formula	system	method	remark	mean static relative permittivity at constant strain	static εzz at fixed strain, z along the film normal and the fourfold axis at about 55° to z	smallest principal component of the clamped static dielectric tensor	second-largest principal static permittivity at constant strain	maximum principal static dielectric constant, strain-clamped
tetragonal polymorph of Hf0.5Zr0.5O2 (P42/nmc) with cerium replacing 12.5% of the host cations	epitaxial constraint: polar phase (111), biaxial strain -2%, orientation of lowest energy for this phase, 1 SQS, Hf14Zr14Ce4O64	r2SCAN+rVV10	this method missed its lab check; the tetragonal cell is distorted, and is tetragonal only on average	41.5	52.0	20.1	37.2	67.2